First-principles data

According to GGA-PBE, CaB2PtO6 (space group R-3, rhombohedral) (remark: doubtful) has an electron effective mass m* of 2.83 m_0.
At the GGA-PBEsol level, B2 RuAl (-4.5% strain along [001], no Poisson relaxation) shows an average DOS within approximately ±0.2 eV of the Fermi level of 0.707 states/eV per atom, a ⟨vF⟩ of 6.057 10⁵ m/s, a strain energy of 32.27 meV/atom and a σ_uniaxial (tensile > 0) of -18.24 GPa.